Computed values

K2MgGeTe4 (No. 121) by HSE06 hybrid DFT => net magnetization 0.00 μ_B/atom
Hg3Br2 (No. 43) by HSE06 hybrid DFT => calculated direct gap Eg^dir 2.14 eV
CaY2Te4 (No. 10), (1 1 1)-oriented surface by r2SCAN meta-GGA => specific surface energy 0.35 J/m2
AgZnGaS3 (No. 122) by r2SCAN meta-GGA => formation energy from the elements -0.73 eV atom⁻¹
Na2HgGeO4 (I-4) by r²SCAN, for one domain at 0 K => absolute value of the piezoelectric charge constant d33 along the c axis 0.0 pC/N
Zn2SiS4 (No. 121) by r2SCAN meta-GGA => net magnetization 0.00 μ_B/atom
VNi5 (No. 12) by r2SCAN meta-GGA => formation energy from the elements -0.13 eV atom⁻¹
ZrFe3 (No. 221), (1 1 1)-oriented surface by r2SCAN meta-GGA => specific surface energy 1.75 J/m2
InAlTe3 (No. 9) by HSE06 hybrid DFT => formation energy from the elements -0.51 eV atom⁻¹
AgIn5Te8 (No. 111) by r²SCAN+rVV10 => ε(0) 12.5
tetragonal dimanganese boride (No. 140), (3 1 0)-oriented surface by r2SCAN meta-GGA => E_vac − EF 4.23 eV
VP2O6 (No. 15) by r²SCAN+U => max. atomic moment 2.24 Bohr magnetons, spontaneous magnetization 0.00 T, energy change from FM to the most stable non-FM ordering -54.5 meV per magnetic atom